Calculated properties

When Mn substituting for Si at the Σ5 (210)[001] symmetric tilt grain boundary in fluorite NiSi2 (substituting for Si 2.3 Å from the boundary plane, one solute atom per 1.30 nm²) is calculated with r2SCAN meta-GGA (remark: not checked against measurements), the segregation energy from substitutional solution in the NiSi2 bulk (negative when the solute is bound) is -0.01 eV. When Al substituting for Ni at the coincidence interface of Si-terminated NiSi2(111) with N-terminated TiN(111) (substituting for Ni 2.2 Å from the interface plane, one solute atom per 0.88 nm², matched at 7:12 surface cells, rotated by 10.9°, TiN strained by -2.8% and -2.8%) is calculated with r2SCAN meta-GGA (remark: not checked against measurements; an idealized interface, with no sites tried inside the TiN), the segregation energy from substitutional solution in the NiSi2 bulk (negative when the solute is bound) is -1.35 eV.